Computed values

With r2SCAN+rVV10, we obtain for the reaction HfCp(NMe2)3 → C11H22HfN3* + H* (by C-H scission; HfCp(NMe2)3 = (cyclopentadienyl)tris(dimethylamido)hafnium) at a full inhibitor layer of aniline (bound by aniline → C6H6N* + ½ H2; 1.9 per nm²), less one molecule per cell, on pristine Ru(0001) (1.57 nm² periodic slab model) a net Bader charge of the reacting Ru atom at the TS of 0.04 e, a net Bader charge of the reacting C atom at the TS of 0.21 e and a net Bader charge of the reacting H atom at the TS of -0.02 e.